At the ωB97M-V//ωB97X-D3(BJ) level, gaseous WClBr2 (name: dibromochlorotungsten) (remark: a ground state's spin is unsure) shows an energy of the optimised cation relative to the vertically ionised molecule of -0.26 eV.